First-principles data

Compound & Case & Method & Shortest bond from adsorbate C to surface Cu [Å] & Shortest bond from adsorbate N to surface Cu [Å] & Largest change in C-C bond length on adsorption [Å] & Largest change in C-N bond length on adsorption [Å] \\
\hline
C5H5N adsorbed on clean Cu(100) & coverage 0.99 per nm², intact & r2SCAN+rVV10 & 2.16 & 2.02 & 0.040 & 0.034 \\